crystal & space group & case & theory & remark & result & experiment \\
\hline
CaAl$_2$Ge$_2$ & P$\bar{3}$m1 & (11$\bar{2}$0) surface, 4.2 Å thick film & revPBE+D3(BJ) & - & ionisation energy 4.28 eV & - \\
CuAl2-type FeGe$_2$ & - & (101) surface, 5.6 Å thick film & PBEsol & not the ground state & WF 4.49 eV & - \\
Sc$_2$AlN$_3$ & C2/m & - & r2SCAN & - & ΔH$_f$ -1.87 eV/atom & - \\
Na2PS3 & C2/m & Ba substituting for Na (site 2 of 2), 1 in 12 & r2SCAN & - & cell length a 6.767 angstrom; lattice parameter c 7.750 angstrom; average distance from the dopant site to its 6 nearest neighbors 3.080 angstrom; relative change in volume per atom 4.915 % & - \\
GeSb$_2$Te$_4$ & R3m & - & rev-vdW-DF2 & - & cell volume per atom 31.2 Å3/atom & - \\
Co2HfSi2 & I4/mmm & (100) surface, 3.7 Å film & PBE & - & surface formation energy 2.31 J/m2 & - \\
Al$_4$PN$_2$As & Amm2 & - & PBE & - & average bond length from N to its 4 closest atoms 2.002 angstrom & - \\
GeBi3SbTe7 & P3m1 & As substituting for Te (site 7 of 7), 14.3% As & r2SCAN & - & calculated occupied-unoccupied gap 0.000 eV & - \\
TiNiSi & P4/nmm & - & MACE-MPA-0 (machine-learned potential) & - & G$_{Hill}$ 73.48 GPa; polycrystalline Young's modulus (Hill) 191.3 GPa; C$_{11}$ 204.8 GPa; C$_{12}$ 120.2 GPa; C$_{13}$ 135.4 GPa; C$_{33}$ 280.1 GPa & - \\
MnP-type NiSi & Pnma & (001) surface, 14.0 Å film & PBEsol & - & WF 4.53 eV & NiSi (Pnma): work function = 4.82 eV \\
MgSiO$_3$ & C2/m & - & PBEsol & - & average bond length from Mg to its 6 closest atoms 2.110 angstrom & - \\
CdO & Fm$\bar{3}$m & - & PBEsol & - & v$_L$ (polycrystal) 5.051 km s⁻¹; transverse sound velocity v$_t$ of the polycrystalline aggregate 2.427 km s⁻¹; elastic-constant Debye temperature T$_D$ 346.4 K & Debye temperature = 255 K (NaCl structure, diffraction, neutral-atom scattering factors, X-ray Debye-Waller factors) \\
ordered W$_{0.5}$Mo$_{0.5}$N & Imm2 & (100) surface, 4.3 Å thick film & SevenNet-l3i5 (machine-learned potential) & - & surface formation energy 1.64 J/m2 & - \\
ordered ZnS$_{0.5}$Se$_{0.5}$ & R3m & (11$\bar{2}$0) surface, 3.9 Å thick film & PBE+D3(BJ) & doubtful: it includes the strain energy of another functional's geometry & surface formation energy 0.50 J/m2 & - \\
PbSbAsO$_6$ & P312 & - & r2SCAN & - & harmonic mean of the directional hole effective masses 0.639 m_e; ΔE$_{mix}$ vs. P$\bar{3}$1m PbAs$_2$O$_6$ and P$\bar{3}$1m PbSb$_2$O$_6$ 15.01 meV/atom & - \\
hexagonal La$_2$O$_3$ & - & (11$\bar{2}$0) surface, 5.9 Å thick film & MACE-MPA-0 (machine-learned potential) & - & surface formation energy 1.08 J/m2 & - \\
CaPd$_2$As$_2$ & - & (100) thin film, ~9 Å thick, indexed on the ordered crystal's axes, outermost As replaced by Sb & WC & - & calculated energy band gap 0.00 eV & - \\
hexagonal LaCl$_3$ & P6$_3$/m & - & r2SCAN+D4 & doubtful: it includes the strain energy of another functional's geometry & ΔH$_f$ -2.84 eV/atom & formation enthalpy = -1120 kJ/mol (293 K) \\
NaLiTaNbO6 & C2 & neutral O vacancy (site 2 of 3), 30-atom cell, from the pure elements & PBEsol & - & defect formation energy 5.79 eV & - \\
Ti$_2$CN & R$\bar{3}$m & (11$\bar{2}$0) surface, 4.5 Å thick film & PBEsol & doubtful: it includes the strain energy of another functional's geometry & surface formation energy 3.78 J/m2 & - \\
In$_3$Se$_2$S & Cm & 2D sheet, 1 monolayer & PET-OMAD-S+D3(BJ) (machine-learned potential) & - & cleavage energy 0.48 J/m2 & - \\
Ga$_3$PAs$_2$ & Cm & - & PBEsol & - & calculated largest eigenvalue gap in the neighborhood of the Fermi level 0.818 eV; calculated occupied-unoccupied gap 0.818 eV & - \\
Nb2AsP & Imm2 & (010) surface, 3.4 Å film & PBE & - & ionisation energy 4.86 eV & - \\
K$_2$AlInTe$_4$ & I$\bar{4}$2m & - & HSEsol & doubtful: it includes the strain energy of another functional's geometry & ΔE$_{mix}$ vs. I4/mcm KInTe$_2$ and I4/mcm KAlTe$_2$ 2.333 meV/atom & - \\